Compound	Case	Theory	Remark	Fraction of sites for which q = 0 is the stable charge state [%]	Fraction of sites for which q = +2 is the stable charge state [%]
oxygen vacancy in amorphous mixed In–W oxide, metal ratio In:W = 5:1	23 sampled sites that can trap electrons, Fermi level at the conduction band minimum	DD-PBE0	a learned potential made the glass; not checked against measurements; single trapped electrons weren't searched, and may be lower in hybrids	65	35
oxygen vacancy (V_O) in amorphous indium gallium zinc oxide with In:Ga:Zn = 1:3:6	31 sampled sites that can trap electrons, Fermi level at the conduction band minimum	HSE06 (relaxed in HSE06)	a learned potential made the glass; not checked against measurements	61	39